Task: estimate the PBEsol ΔSCF on r2SCAN+rVV10 geometries result for a surface Ni atom (bonded to H and 4 Si, and to Si of the adsorbate; 0.3 Å above the adsorbate-free surface's top heavy atom) beside intact adsorbed SiH(NMe2)3 on clean NiSi(010) (Pnma setting, b the shortest axis) (coverage 0.89 × 10¹⁴ cm⁻²) (remark: its lab check passed, but had no case like this; the thin slab distorts; the surface is metastable, as it has a lower form; at best metastable, as a reacted form is lower).
Answer: core-level Ni 2p3/2 binding-energy shift (relative to the substrate's own line) 0.05 eV